{"compound": "C1 Nb4 P3", "space_group": "Pmmm", "method": "DFT (PBEsol)", "mean atomic volume [Å³/atom]": 14.8}
{"compound": "Al1 Ga2 In2 N5", "space_group": "C2221", "system": "[010] axis strained uniaxially by +1%", "method": "AM05", "electron effective mass [m₀]": 0.11}
{"compound": "TaW2MoS8", "space_group": "P-6m2", "method": "DFT-LDA", "remark": "doubtful: it includes the strain energy of another functional's geometry", "E_form [eV atom⁻¹]": -1.08}
{"compound": "Ga4 O8 Si1", "space_group": "C2/m", "system": "pressure: 1.5 GPa", "method": "mBJ", "remark": "doubtful", "harmonic average of the effective mass of holes over crystal directions [m₀]": 5.385}
{"compound": "Na6 Sn2 Zn1", "space_group": "C2/m", "system": "ε_biax = -0.8% in the (010) plane", "method": "DFT (PBEsol)", "theoretical energy band gap [eV]": 0.00}
{"compound": "Fe1 Zn13", "space_group": "C2/m", "system": "+1.5% shear deformation between [100] and [010]", "method": "DFT (PBEsol)", "mean distance to the closest neighbouring atom [angstrom]": 2.526, "shortest bond length from Fe to its first coordination sphere [angstrom]": 2.506, "d_max from Fe to its first coordination shell [angstrom]": 2.564}
{"compound": "Ge2 Si4 W3", "space_group": "Cm", "method": "DFT (PBE)", "theoretical energy band gap [eV]": 0.00}
{"compound": "In4 S1 Se3", "system": "isolated sheet, biaxial in-plane strain ε = +2.4%", "method": "DFT (PBEsol)", "electron effective mass [m₀]": 0.18}